1. Ca3Al2Ge4 (space group C2/m), (110)-oriented surface, slab thickness = 11.5 Å: r2SCAN work function 3.45 eV
2. YScTi2V2Ir4 (space group C222): HSE06 theoretical band gap 0.00 eV